Ba₂O₆SbTb (Fm3̄m) | HSE06 (remark: 4f levels left out) | computed energy gap: 5.66 eV
C16 copper dialuminide, (321) slab | r2SCAN | surface energy γ: 1.28 J/m2